Computed values

monoclinic Ca2FeNbO6 [P21/c, monoclinic] | r2SCAN+U | rms atomic displacement of calcium per Cartesian direction at 298 K: 0.083 Å | rms atomic displacement of iron per Cartesian direction at 298 K: 0.064 Å | rms atomic displacement of niobium per Cartesian direction at 298 K: 0.057 Å | rms atomic displacement of oxygen per Cartesian direction at 298 K: 0.080 Å
sternbergite (AgFe2S3) [Cmce] | r2SCAN meta-GGA | rms atomic displacement of silver per Cartesian direction at 298 K: 0.163 Å | rms atomic displacement of iron per Cartesian direction at 298 K: 0.115 Å | rms atomic displacement of sulfur per Cartesian direction at 298 K: 0.124 Å